Simulation summary

- CoCsO₂ (space group I-42d, No. 122): r2SCAN+U fit to orders width of the magnon spectrum from mapping the energies of magnetic orders onto a spin model 150 meV, Weiss constant from a fit to ordered spin states -1249 K, spin-wave velocity (total-energy mapping) 51.8 km/s, molecular-field Néel point (fit to ordered spin states) 1165 K
- Cl₄PtTl₂ (space group P4/mmm, No. 123): r2SCAN meta-GGA ΔE_f -0.97 eV/atom
- O₇P₂W (space group P2₁/c, No. 14): r2SCAN meta-GGA maximum local moment m_max 0.91 μB, spontaneous magnetization 0.17 T, energy advantage of parallel spin alignment over the best alternative arrangement 0.0 meV per magnetic atom
- AsCd₃I₃ (space group Cm, No. 8): r2SCAN+rVV10 decomposition energy (negative if stable) 28 meV atom⁻¹
- HfU₂ (space group P6₃/mmc, No. 194), spin polarization neglected: r2SCAN meta-GGA cell volume per atom 20.8 Å3/atom
- CoNi₂O₆Te (space group R3, No. 146): r2SCAN meta-GGA crystallographic density D_x 6.35 g/cm³, decomposition energy (negative if stable) 35 meV atom⁻¹, cohesive energy E_c 4.51 eV/atom
- CrF₂O₂ (space group Fdd2, No. 43), compare: mixture: LDA against the same mixture ΔE_LDA vs. competing-phase mixture -67 meV atom⁻¹
- CsNiPb4 (space group I4/mcm): r2SCAN meta-GGA cell volume per atom 33.8 Å3/atom